At the binary-encounter-Bethe (BEB) theory on G0W0 levels//ωB97X-D3(BJ) level, gaseous TiH2F2 (name: difluorodihydridotitanium) (remark: not checked against measurements) shows a peak electron-impact TICS of 6.57 Å² and a peak position of the electron-impact ionization cross section of 98 eV. At the HSE06 level, H-decorated O vacancy near the interface of amorphous Al2O3 on amorphous InGa3Zn2O8 (2.0 Å into the amorphous Al2O3 from interface 1) (remark: one site in one model; the defect moves or rebonds away from this site; an unsure charge correction; a lower structure may be missing; the passivant doesn't stay bonded at the defect; includes a wider rearrangement of the stack; not checked against measurements) shows a hydrogen binding energy (positive when bound, relative to the free atom) for EF at the top of the valence band of amorphous InGa3Zn2O8 of 5.62 eV, a binding energy of H relative to a free H atom (positive if bound), Fermi level at midgap of amorphous InGa3Zn2O8 of 4.19 eV and a binding energy Eb referenced to an isolated H atom, positive for a bound state, for the Fermi level at the conduction band minimum of amorphous InGa3Zn2O8 of 2.76 eV. At the RPBE on rescaled r2SCAN geometries level, Br trapped at a vacancy of Pt in PtAl2 [Fm-3m] (Br next to 8 Al, including the vacancy's formation, Br taken from Br2 gas, removed Pt referred to the pure element) (remark: not checked against measurements) shows an E_sol (no ZPE) of 2.71 eV and a solution energy with zero-point vibrational energy (ZPVE) evaluated at the r2SCAN level of 2.72 eV. According to PBEsol, Pca21-phase Hf0.5Zr0.5O2 doped with 12.5% La and 6.25% Ti (cation-site basis) and containing 3.12% compensating O vacancies (O-site basis) (stress-free, one quasi-random Hf13Zr13La4Ti2O62 cell, single domain, axis 1 the long one and 3 along the polarization as counted from fluorite) (remark: not checked against measurements) has a stress-form piezoelectric constant (e31) of 0.55 C m⁻², a stress-form piezoelectric constant (e32) of -0.37 C m⁻², a stress-form piezoelectric constant (e15) of 0.23 C m⁻² and a stress-form piezoelectric constant (e24) of 0.81 C m⁻². According to rev-vdW-DF2, dissociation of adsorbed Ti(CH3)Cl into adsorbed TiCl and CH3 on Si/Ti-terminated C54-TiSi2(131) (axis setting a < b < c) (remark: this method missed its lab check; the surface itself rearranges) has an activation barrier relative to the adsorbed reactant of 1.29 eV. At the DD-PBE0 on r2SCAN+rVV10 geometries level, perovskite-type KNbO3 ((111) film at +2% biaxial strain, space group Cm) (remark: not checked against measurements) shows a calculated VBM–CBM gap of 4.0 eV. According to HSE06 ΔSCF, a Si atom (bonded to 3 C at 1.84 to 1.85 Å; 2.2 Å from the defect's centre; 1.2 Å into the 4H-SiC from the interface at the Si face (0001) of 4H-SiC) at an O vacancy with added F (charge 0; spin moment 1 μB; 1.0 Å into the amorphous SiO2 from the interface at the Si face (0001) of 4H-SiC) in a stack of 4H-SiC/SiO2 heterostructure formed on the polar faces (remark: atoms' shifts narrowly missed their lab check; one small model of the interface; the mean of any spin-split line; the frozen core made Si's shifts 12% too large in test molecules) has a Si 2p binding energy shift with respect to the average in the interior of defect-free 4H-SiC of -0.09 eV. According to HSE06 ΔSCF on r2SCAN+rVV10 geometries, a C atom (bonded to 3 H and Ga; one of 3 alike) of intact adsorbed GaMe3 on hydroxylated anatase TiO2(001), with 4.7 terminal OH per nm² (coverage 0.78 per nm²) (remark: not checked against measurements; the real surface's full reconstruction is left out) has an EB(C 1s) − EB(C 1s, C bonded to 3 H and Ga in gas-phase GaMe3) of -1.05 eV. According to transition-state theory on r2SCAN+rVV10, the reaction GaCl3(g) → GaCl2* + Cl* (dissociative adsorption; GaCl2 goes to the P atom and Cl to the In atom) at two bonded surface atoms (bare In and bare P) on unpassivated clean InP(110) surface (1.47 nm² cell) (remark: this method missed its lab check on barriers) has a lg(k/s⁻¹), adsorbed state → TS, at 400 °C of 6.4, a lg(k/s⁻¹), adsorbed state → TS, at 550 °C of 7.6 and a lg(k/s⁻¹), adsorbed state → TS, at 700 °C of 8.4. At the HSE06 level, an Ir-on-Ga substitution in zinc blende GaAs (charge 0, spin 1, about Cs symmetry, nucleus: Ga with 4 As at 2.45 to 2.47 Å, 4.04 Å from the atom with the most spin, mean of 3 alike) (remark: the ground state is unsure; the isotropic part lacks core polarization) shows an isotropic hyperfine parameter a(⁶⁹Ga) of 73.7 MHz and an anisotropic part (A∥ − a_iso)/2 of the ⁶⁹Ga hyperfine interaction of 3.41 MHz. According to r2SCAN+rVV10//rev-vdW-DF2, HCOOH(ads) → HCOO(ads) + H(ads) on acetylacetonate-covered Rh(211) (1.7 ligands/nm²) (1.78 nm² cell, acac: acetylacetonate) (remark: not checked against measurements; the slab's lower magnetic state isn't used) has a ΔE_rxn (species adsorbed separately) of -1.01 eV. According to r2SCAN, an O atom (bonded to 2 Ga and 2 Zn; 3.52 Å from the defect) at interstitial H (charge -1; as a hydroxyl; nearest metals Zn at 2.5 Å, Ga at 2.5 Å, Zn at 2.6 Å, Zn at 2.7 Å and Zn at 3.0 Å) in a-GaZnO (Ga:Zn = 1:2) (remark: not checked against measurements; a learned potential made the glass; metals trap two of the electrons, and in HSE06 such forms are almost never as stable as charge +1; includes a lasting rearrangement of the glass; without the cell's charged background, about 0.2 eV higher per unit of positive charge; with the core hole its sign may differ) has an initial-state O 1s core-level binding energy shift relative to the O average in the defect-free film of 0.54 eV and an initial-state chemical shift of the O 1s XPS binding energy from the same atom's defect-free value of 0.43 eV. At the HSE06 on r2SCAN geometries level, an O atom (bonded to 4 Zn at 1.94 to 2.25 Å) in a-InZnO (In:Zn = 1:2) (defect-free, quenched sample 4) (remark: such values missed their lab check; a learned potential made the glass) shows a C_Q(¹⁷O) of 2.43 MHz. According to HSE06, a vacant O site complexed with a Ba-on-Hf substitution in m-HfO2 (charge +1, spin 1/2, on the O site with 3 Hf at a mean 2.08 Å, about C1 symmetry, nucleus: Hf with 7 O at 2.06 to 2.25 Å, 3.39 Å from the atom with the most spin) (remark: this charge is never the stable one; the isotropic part lacks core polarization) has a ¹⁷⁷Hf HFC principal value Aii (lowest in magnitude) of -5.43 MHz, a principal component of A(¹⁷⁷Hf) with the second-largest magnitude of -5.57 MHz and a principal component of A(¹⁷⁷Hf) with the largest absolute value of -5.88 MHz. According to r2SCAN+rVV10, a shorted capacitor of polar (Pca21) Hf0.5Zr0.5O2 (001) between Ti-ended TiN(111) electrodes (8 cation planes thick, ordered alloy, rock-salt TiN strained to fit the film, abrupt single-domain model, polarization counted from cubic fluorite, polarized from bottom to top, with one added H atom between cation planes 1 and 2 from the bottom, one per 79 Å², neutral cell) (remark: not checked against measurements; the defect may be spread over several sites; the film became distorted at an interface) has a formation energy of the added H, relative to H2 at 0 K, uncorrected of 0.16 eV, a defect-to-bottom-electrode electron transfer (Bader, electrode atoms only) of -0.27, an excess Bader electron count due to the defect, summed over the top electrode's own atoms of -0.02 and a Bader charge of the added H of -0.55 e. According to ωB97M-V//r2SCAN+rVV10, Si2H6 adsorbed on Si(111)-(1×1)-Cl with monolayer Cl termination of the top Si atoms (coverage 0.87 per nm², reacted: split into SiH3 (on Si) and SiH3Cl (with Cl from the surface, unbound), 1 Si-Si bond opened) (remark: not checked against measurements; other products may be lower) has an energy of reactive adsorption from the gas phase, negative for exothermic adsorption of -0.60 eV. At the HISS level, oxygen vacancy in 4:1:1 amorphous In-Ga-Sn oxide (In:Ga:Sn cation ratio) (mean over sites, Fermi level at the conduction band minimum, against ½O2) (remark: a learned potential made the glass; not checked against measurements) shows a charged-state formation energy (q = +2) of 3.31 eV. At the ωB97M-V/SMD//B3LYP-D4 level, the cleavage of the Zr–O bond by aqueous HF2⁻ in the Zr(OH)3-OZr(OH)3 cluster model of ZrO2 (6 further explicit waters, etchant at 1 mol/L, a path on which the metal first binds the new group) (remark: this method missed its lab check; the metal has fewer neighbors than in many solids, so may react far more easily than its film; the metal may hold too few waters; ωB97M-V's barriers on metals are below measured ones; forms with a further bridge, which can be much lower, were left out) shows an in vacuo electronic energy contribution to the free energy of activation at 25 °C of 30.6 kJ mol⁻¹, an implicit solvation term in ΔG‡ (25 °C) of 27.6 kJ mol⁻¹, a ΔZPE term of the free-energy barrier ΔG‡ at 25 °C of -1.1 kJ mol⁻¹, a thermal enthalpy part of the Gibbs energy barrier at 25 °C of -3.0 kJ mol⁻¹ and an entropic contribution (−TΔS‡) to the Gibbs free energy of activation at 25 °C of 6.2 kJ mol⁻¹. According to RPBE, N at the coincidence interface of Rh(111) with N-terminated WC-type TaN(0001) (one solute atom per 1.00 nm², matched at 16:13 surface cells, rotated by 13.9°, TaN strained by 1.5% and 1.5%) (remark: not checked against measurements; an idealized interface, with no sites tried inside the TaN) has a ΔE_seg for the lowest-energy segregation site, bulk Rh interstitial reference (negative = attractive) of -0.74 eV. At the optB88-vdW//rev-vdW-DF2 level, SiH3CH3 adsorbed on Si-terminated tetragonal WSi2(112) precovered with 6.4 Br per nm² (1.24 nm² cell) (remark: the same calculation in rev-vdW-DF2 missed its lab check on clean surfaces; the surface itself rearranges; the layer has a lower arrangement that the search missed) shows an adsorption energy E_ads (negative = bound) of -0.37 eV and an adsorption energy difference from the bare surface (positive if weaker) of 0.01 eV. At the LDA on PBEsol geometries level, non-crystalline Ti60B15N25 (melt-quenched) (remark: some light atoms bonded to each other; a learned potential made the glass) shows a density of states at the Fermi level of 0.64 states/(eV atom). At the RPBE//rev-vdW-DF2 level, Ru(CH2C(CH)CH2)(CO)3 adsorbed on Al/Ru-terminated RuAl(110) (remark: the same calculation in rev-vdW-DF2 missed its lab check; a ligand is bound by another atom than usual) shows a formation energy taking Ru(s), CH4(g), H2O(g) and H2(g) as the reference states of 9.46 eV. At the optB88-vdW//rev-vdW-DF2 level, OH on Ir(111) with 1.9 hfac nm⁻² preadsorbed (1.61 nm² cell, hfac: hexafluoroacetylacetonate) (remark: the same calculation in rev-vdW-DF2 missed its lab check on clean surfaces; the layer rearranges into a higher form than its reference, and a lower one may exist) shows a ΔE_form (ref. H2O(g) and H2(g)) of 0.11 eV. At the HISS level, S-decorated O vacancy near the interface of amorphous HfO2 on amorphous InGaZn4O7 (0.2 Å into the amorphous HfO2 from interface 1) (remark: one site in one model; the passivant doesn't stay bonded at the defect; the defect moves or rebonds away from this site; includes a wider rearrangement of the stack; an unsure charge correction; its depth differs with its charge; the same calculation in HSE06 missed its lab check) shows an E(+6/+4) − EV, with EV of amorphous InGaZn4O7 of 2.68 eV.